DFT results

At the a collision-limit estimate on ωB97M(2)//PBE0-D3(BJ) level, the gas-phase reaction SiMe3(OSiH3) → SiMe2(OSiH3) + Me (remark: not checked against measurements) shows an upper bound on log10(k∞/s⁻¹) at 200 °C of -25.2, an upper bound on log10(k∞/s⁻¹) at 300 °C of -17.5 and an upper bound on log10(k∞/s⁻¹) at 400 °C of -12.1. According to a collision-limit estimate on r2SCAN-D4//PBE0-D3(BJ), the gas-phase reaction SiF3(acac) → SiF3 + acac (acac: acetylacetonato) (remark: not checked against measurements) has an upper bound on log10(k∞/s⁻¹) at 200 °C of -28.5, an upper bound on log10(k∞/s⁻¹) at 300 °C of -19.9 and an upper bound on log10(k∞/s⁻¹) at 400 °C of -13.8. According to a collision-limit estimate on r2SCAN-D4//PBE0-D3(BJ), the gas-phase reaction V(iBu)Cl3 → VCl3 + iBu (remark: not checked against measurements) has an upper bound on log10(k∞/s⁻¹) at 200 °C of -0.2, an upper bound on log10(k∞/s⁻¹) at 300 °C of 3.4 and an upper bound on log10(k∞/s⁻¹) at 400 °C of 5.8. According to a collision-limit estimate on ωB97M(2)//PBE0-D3(BJ), the gas-phase reaction SiH2(py) → SiH2 + pyridine (py: pyridine) (remark: not checked against measurements) has an upper bound on log10(k∞/s⁻¹) at 200 °C of 3.5, an upper bound on log10(k∞/s⁻¹) at 300 °C of 5.9 and an upper bound on log10(k∞/s⁻¹) at 400 °C of 7.6. At the a collision-limit estimate on r2SCAN-D4//PBE0-D3(BJ) level, the gas-phase reaction Y(acnac)3 → Y(acnac)2 + acnac (acnac: 4-methylamino-3-penten-2-onato) (remark: not checked against measurements; the functionals disagree widely) shows an upper bound on log10(k∞/s⁻¹) at 200 °C of -27.5, an upper bound on log10(k∞/s⁻¹) at 300 °C of -19.0 and an upper bound on log10(k∞/s⁻¹) at 400 °C of -13.0. At the a collision-limit estimate on CCSD(T)//PBE0-D3(BJ) level, the gas-phase reaction WOF4(OH2) → WOF4 + H2O (remark: not checked against measurements) shows an upper bound on log10(k∞/s⁻¹) at 200 °C of 8.4, an upper bound on log10(k∞/s⁻¹) at 300 °C of 9.8 and an upper bound on log10(k∞/s⁻¹) at 400 °C of 10.7. According to a collision-limit estimate on ωB97M-V//PBE0-D3(BJ), the gas-phase reaction TaPhF4 → TaF4 + Ph (remark: not checked against measurements) has an upper bound on log10(k∞/s⁻¹) at 200 °C of -17.2, an upper bound on log10(k∞/s⁻¹) at 300 °C of -10.7 and an upper bound on log10(k∞/s⁻¹) at 400 °C of -6.2. According to a collision-limit estimate on r2SCAN-D4//PBE0-D3(BJ), the gas-phase reaction GaCl3(OH2) → GaCl3 + H2O (remark: not checked against measurements) has an upper bound on log10(k∞/s⁻¹) at 200 °C of 7.5, an upper bound on log10(k∞/s⁻¹) at 300 °C of 9.1 and an upper bound on log10(k∞/s⁻¹) at 400 °C of 10.1.